[r2SCAN] In-Ga-Zn oxide (amorphous, 2:1:1 metal atomic ratio), O atom (bonded to 1 In and 2 Ga; 3.33 Å from the defect) at an O vacancy (charge +2; the missing O was bonded to 2 In and 1 Zn; nearest metals In at 2.5 Å, In at 2.5 Å, Zn at 2.6 Å, Ga at 2.7 Å and Ga at 3.4 Å) (remark: such values missed their lab check; a learned potential made the glass): ¹⁷O quadrupolar coupling constant C_Q = 5.83 MHz, EFG tensor asymmetry = 0.62
[r2SCAN] polar orthorhombic (Pca21) HfO2, (001) film at -3% biaxial strain, uniform polarization reversal with the polar and spacer layers swapping roles (remark: not checked against measurements): barrier height for polarization switching = 92.5 meV per formula unit, Psp (half the switching charge along c) = 62.0 μC/cm²
[B2GP-PLYP-D3(BJ)//ωB97X-D3(BJ)] the gas-phase ion-pair formation e⁻ + SiH3(CH2SiMe3) → SiH3⁻ + CH2SiMe3⁺ (rearranged) + e⁻ (remark: not checked against measurements): thermochemical onset at 0 K = 8.92 eV
[ωB97M-V//ωB97X-D3(BJ)] the gas-phase dissociative ionization e⁻ + InBr → In + Br⁺ + 2 e⁻ (remark: not checked against measurements): thermochemical onset at 0 K = 15.49 eV
[rev-vdW-DF2//PBE0-D3(BJ)] the gas-phase reaction Ti(N(CH3)2)3Cp → Ti(CH3NCH2)(N(CH3)2)Cp + HN(CH3)2 (remark: the same calculation in ωB97M-V missed its lab check on main-group barriers; the saddle lies below the separated products): one-step enthalpy of activation, 298 K = 102.7 kJ mol⁻¹
[TASK] Si dangling bond (backed by three O) with added O near the interface of SiO2 on the polar faces of 4H-SiC, 4.6 Å deep in amorphous SiO2 measured from interface 1, SiO2 on the (0001) Si face of 4H-SiC (remark: one site in one model; shallow levels aren't counted; a lower structure may be missing; the passivant also bonds to other atoms): equilibrium charge state for EF = E_VBM of 4H-SiC = 0.00 e, q at EF = E_CBM (4H-SiC) = -1 e
[ωB97M-V/SMD//B3LYP-D4 with 12 explicit outer waters] loss of H⁺ from [Cu(NH3)(H2O)4]²⁺ to form [Cu(NH3)(OH)(H2O)3]⁺ in aqueous solution (remark: this method missed its lab check; the method's mean absolute error on like measurements is 1.6 log units; a structure keeps a stray imaginary mode): dissociation constant (pKa, 25 °C) = 6.1, ΔrG° at 25 °C = 34.7 kJ mol⁻¹
[r2SCAN] W substituting for Co at the Σ11 (113)[1-10] symmetric tilt grain boundary in fluorite CoSi2, substituting for Co 1.0 Å from the boundary plane, one solute atom per 0.94 nm² (remark: not checked against measurements; the solute relaxes over 1 Å off that site): impurity segregation energy with respect to a substitutional lattice site in bulk CoSi2 (negative if bound) = -1.55 eV
[PBEsol] diffusion of the Si self-interstitial along the coincidence interface of Si-terminated CoSi2(111) with N-terminated wurtzite AlN(000-1), matched at 9:13 surface cells, rotated by 13.9°, AlN strained by 0.7% and 0.7% (remark: the same calculation in r2SCAN missed its lab check; an idealized interface; the defect's lowest form includes an antisite, and might come apart): lowest-direction migration energy relative to bulk = -1.24 eV, migration barrier in the easiest direction minus the bulk's, plus the segregation energy = -2.87 eV
[transition-state theory on rev-vdW-DF2//r2SCAN+rVV10] α-cristobalite SiO2(101) slab with 4.9 Si-H terminations per nm² of surface, reaction BuSH → SBu* + H* (by S-H scission, opening one of the surface's Si-O bonds; BuSH = butanethiol), cell footprint 1.63 nm², gas pressure set to 10 Pa (remark: this method missed its lab check on sticking probabilities; the product can fall back, so it assumes a further step that takes 1 s; with estimated vibrations): log10(net TOF / s⁻¹) at 150 °C, without competing reactions = -26.1, log10(net TOF / s⁻¹) at 250 °C, without competing reactions = -23.8, log10(net TOF / s⁻¹) at 350 °C, without competing reactions = -22.2, log10(net TOF / s⁻¹) at 450 °C, without competing reactions = -21.0
[RPBE//rev-vdW-DF2] reaction Mo(CH2CHCH2)Cp(CO)2* → MoCp(CO)2* + CH2CHCH2* on Mo(110) precovered with 1.7 CH2CHCH2 per nm², 1.75 nm² surface supercell (remark: the clean surface's value is doubtful): change in transition-state energy from the clean surface, with both energies relative to the gas = 0.54 eV
[HSE06] Sn on B's site beside Cl on N's site in free-standing monolayer h-BN (remark: depends on the cell's size; a lower bound, as the guest's own compounds aren't counted; not checked against measurements): formation energy when neutral (B-rich, with Sn from α-Sn and Cl from Cl2 gas) = 4.39 eV, formation energy when neutral (N-rich, with Sn from α-Sn and Cl from Cl2 gas) = 4.39 eV
[LDA] wurtzite GaN doped with Mg on 12.5% of cation sites and charge-compensated by vacancies on 4.17% of the N sites, stress-free, single Ga42Mg6N46 special quasirandom structure, lowest-barrier path found without constraints for polarization reversal in 48 formula units (remark: not checked against measurements): barrier height for polarization switching = 95.5 meV per formula unit
[r2SCAN+rVV10//rev-vdW-DF2] elementary step CHNH* → CNH* + H* at the Al/Sc-terminated (111) surface of Al3Sc (remark: not checked against measurements): ΔE_rxn (species adsorbed separately) = 0.54 eV
[r2SCAN+rVV10] polar orthorhombic (Pca21) ZrO2 with Si on 6.25% of the cation sites and uncompensated vacancies on 1.56% of the O sites, stress-free, one quasi-random Zr30Si2O63 cell, uniform polarization reversal with the polar and spacer layers swapping roles: V‡ per cation site = 33.77 Å³, calculated band-gap energy (at the transition state) = 1.52 eV
[PBEsol] Ti-alloyed polar Pca2₁ Hf0.5Zr0.5O2 with Ti on 6.25% of cation sites, biaxially strained (-2%) (001) film, one Hf15Zr15Ti2O64 special quasi-random supercell, monodomain state, direction 1 the long axis and direction 3 the polar axis, with P measured from fluorite (remark: not checked against measurements): out-of-plane d33,f of a substrate-clamped film = -1.94 pm/V
[r2SCAN + Boltzmann transport with electron-phonon scattering] TiNi2Cu in Pmmn, axes a < c < b (remark: this method missed its lab check on Hall coefficients for a constant mean free path; so anisotropic that a polycrystal's value can lie far from the mean): ordinary low-field Hall coefficient RH for B ∥ a at 295 K (negative for electrons) = 2.32 ×10⁻¹⁰ m³/C, normal Hall coefficient at 295 K (low field along b, negative for n-type conduction) = -1.56 ×10⁻¹⁰ m³/C, low-field ordinary Hall coefficient RH at 295 K for B ∥ c = 0.224 ×10⁻¹⁰ m³/C, ordinary Hall effect (OHE) coefficient averaged over orientations at 295 K (weak field, negative for electrons) = 0.327 ×10⁻¹⁰ m³/C, 295 K Hall mobility calculated from directional means (phonon scattering only) = 2.3 cm² V⁻¹ s⁻¹
[r2SCAN+rVV10] a free-standing (100) film of 8 cation layers cut from anatase (I41/amd) TiO2, 2×1 cell, with 2 H2O taken up on each face per 72 Å² cell (remark: not checked against measurements): layer-averaged bond length for cation layer 1 (layer 1 outermost, both faces averaged) = 1.913 Å, layer-averaged bond length for cation layer 2 (layer 1 outermost, both faces averaged) = 1.948 Å, layer-averaged bond length for cation layer 3 (layer 1 outermost, both faces averaged) = 1.942 Å, layer-averaged bond length for cation layer 4 (layer 1 outermost, both faces averaged) = 1.946 Å
[rev-vdW-DF2] Re substitutional at the Mo site of freestanding single-layer MoSi2N4: lowest-energy charge state for a mid-gap Fermi level = 1 e
[DD-PBE0 on HSE06 geometries] bixbyite In2O3 in Ia-3, Zn on In's site next to interstitial H, charge +1, spin 1/2, on the In site with 6 O at a mean 2.19 Å, about C1 symmetry, nucleus: In with 6 O at 2.13 to 2.29 Å, 4.79 Å from the atom with the most spin (remark: the sign means little, as η is near 1): indium-115 quadrupole coupling constant eQV_zz/h = -96.7 MHz
[RPBE//rev-vdW-DF2] *SiClI → *SiCl + *I on Mo3Si(110) (Si-terminated): transition-state energy relative to the adsorbed reactant = 0.17 eV
[PBE0-D3(BJ)//ωB97X-D3(BJ)] SiH3N(CH2)(CH3) + H2 abstraction channel of the gas-phase H + SiH3N(CH3)2 reaction: ΔH_rxn at 298 K = -46.3 kJ mol⁻¹
[RPBE] silicon in Fd-3m, No. 227, ordered alloy with tin at a site fraction x = 1/32 on the silicon sublattice, neutral Si31Sn supercell, space group I-43m, uniaxial tension along [111], all other stress components relaxed: true tensile stress at 1% strain = 1.65 GPa, true tensile stress at 2.5% strain = 4.04 GPa, true tensile stress at 5% strain = 7.76 GPa, true tensile stress at 7.5% strain = 11.0 GPa, true tensile stress at 10% strain = 13.8 GPa, true tensile stress at 12.5% strain = 15.8 GPa
[ωB97M-V//ωB97X-D3(BJ)] gas-phase dissociative ionization e⁻ + InMeEt → InMe + C2H5⁺ + 2 e⁻ (remark: not checked against measurements): thermochemical onset at 0 K = 8.88 eV